First-principles data

formula	symmetry	system	functional	remark	result
the gas-phase dissociation SF2Cl → SFCl + F	-	-	PBE0-D3(BJ)//ωB97X-D3(BJ)	not checked against measurements	bond dissociation energy at 0 K 2.25 eV
amorphous HfO2 with 6.7×10¹⁴ OH/cm²	-	reaction [C4H9S]* + Hf(MeCp)2Me2 → Me* + [C4H9S]Hf(MeCp)2Me (Hf(MeCp)2Me2 = dimethylbis(methylcyclopentadienyl)hafnium) at a full inhibitor layer of butanethiol (bound by BuSH + OH* → C4H9S* + H2O; 3.3 per nm²), 1.19 nm² slab cell, gas phase at 10 Pa	transition-state theory on rev-vdW-DF2//r2SCAN+rVV10	not checked against measurements; an unconfirmed saddle; in the adsorbed product the ligand only bridges to the surface; one patch of a glass that a learned potential made; with estimated vibrations	log10 of the reverse rate constant in s⁻¹ (250 °C) 11.9
Cu2O(100) with 5.6 bridging OH per nm² (a model of copper's native oxide), carrying the product of O-H* + Ru(PhEt)(Et-chd) → O-Ru(PhEt)(Et-chd·H)*	-	H2 adsorbed, 1.43 nm² supercell	transition-state theory on HSE06-D3(BJ)//r2SCAN+rVV10	not checked against measurements	Arrhenius activation energy of molecular desorption (250 °C) 0.04 eV; log10 of the rate constant of molecular desorption in s⁻¹ (150 °C) 11.9; log10 of the rate constant of molecular desorption in s⁻¹ (250 °C) 12.0; log10 of the rate constant of molecular desorption in s⁻¹ (350 °C) 12.1; log10 of the rate constant of molecular desorption in s⁻¹ (450 °C) 12.1
the aqueous cleavage of the Ge-Si bond of GeH2(SiH3)-SiH3 (a cluster model of SiGe) by NH3	-	3 further explicit waters, etchant at 1 mol/L, direct path with no adduct	LC-ωPBE-D3(BJ)/SMD//B3LYP-D4	this method missed its lab check; the change with temperature is unreliable; ωB97M-V's barriers for Ge and SiGe are far above those from measured etch rates	log10 of the Eyring rate per bond in s⁻¹ (80 °C, 1 mol/L of etchant) -15.3
Si(100)-(2×1), with one F on each dimer atom	-	etch step (*Si)2(*SiF)Si• + HF(g) → (*Si)2(*SiF)SiF + H(g) (the dangling bond taking F from HF), 1.18 nm² cell	r2SCAN+rVV10	-	length of the new Si-F bond in the product 1.60 Å
H interstitial in amorphous In-Ga-O (In:Ga = 1:1)	-	-1 charge state, H–Ga bond lengths 1.71 Å and 2.00 Å, shortest H···O distance 2.36 Å	r2SCAN meta-GGA	a learned potential made the glass; this method's wavenumbers just missed their lab check	highest harmonic wavenumber of H 1450 cm-1; Bader charge of H -0.51 e
step Si2H6* + F* → SiH3SiH2* + HF* on Mo(110) with a preadsorbed F coverage of 10.7 nm⁻²	-	surface cell area 1.12 nm²	harmonic transition-state theory on rev-vdW-DF2	this method missed its lab check on clean surfaces' barriers; the layer rearranges into a higher form than its reference, and a lower one may exist; an adsorbed state may be short-lived; it may split as it lands; the layer has a lower arrangement that the search missed; a lower minimum lies just before the saddle	log10 of the forward rate constant in s⁻¹ (200 °C, per site at unit coverages) 3.2; log10 of the forward rate constant in s⁻¹ (300 °C, per site at unit coverages) 4.8; log10 of the forward rate constant in s⁻¹ (400 °C, per site at unit coverages) 5.9
diamond-cubic Ge	Fd-3m	pair made of a substitutional Bi dopant and a lattice vacancy, spin magnetic moments of 1 and 2 μB in charge states 0 and -1, respectively	HSE06 hybrid DFT	the spin is unsure; depends on the cell's size; such barriers missed their lab check, and real ones can be far lower	Marcus capture barrier (hole capture at charge -1) 0.45 eV
a-Si3N4 with an areal density of 4.3 per nm² for NH2 and 4.3 per nm² for NH	-	reaction N-[C4H8O]* + Mo(NtBu)2(NMe2)2 → N-Mo(NtBu)2(NMe2)* + [C4H8O]NMe2* (Mo(NtBu)2(NMe2)2 = bis(tert-butylimido)bis(dimethylamido)molybdenum) at a full inhibitor layer of butanal (bound by butanal → C4H8O*; 0.9 per nm²), 1.16 nm² slab cell, gas phase at 10 Pa	transition-state theory on optB88-vdW//r2SCAN+rVV10	not checked against measurements; crowded by its periodic images; from a constrained structure, not a true saddle; its edge-sharing tetrahedra may be unusually reactive; one patch of a glass that a learned potential made; the slab has a lower form; with estimated vibrations	log10 of the rate constant of the reaction from the adsorbed state in s⁻¹ (250 °C) -39.1
a single Ir adatom on Rh(100)	-	-	transition-state theory on PBEsol with r2SCAN+rVV10's prefactor	the same calculation in r2SCAN+rVV10 missed its lab check on barriers; functionals disagree on its spin	rate per path of hopping in the easiest direction (25 °C) 2.2e-09 s⁻¹; rate per path of hopping in the easiest direction (100 °C) 3.7e-05 s⁻¹; rate per path of hopping in the easiest direction (250 °C) 2.4 s⁻¹; rate per path of hopping in the easiest direction (400 °C) 1100 s⁻¹
α-PbO2-type TiO2 with 4 Al for Ti and 4 Ta for Ti in 8 formula units	-	lowest arrangement found, stress-free, space group P2/c	HSE06 on r2SCAN+rVV10 geometries	not checked against measurements; the α-PbO2-type cell's phonons weren't tested	calculated band gap 5.35 eV
the reaction cyclo[C(CHCH3)CHCHCHCH]* + O* → cyclo[C(CHCH2)CHCHCHCH]* + OH* on Ru(10-11)	-	-	rev-vdW-DF2	-	C-H distance in the transition state (breaking bond) 1.42 Å; H-O distance in the transition state (forming bond) 1.34 Å; magnitude of the transition state's imaginary frequency (rigid slab) 1460 cm-1; net Bader charge on the adsorbate in the transition state -1.29 e; zero-point correction to the forward barrier -0.14 eV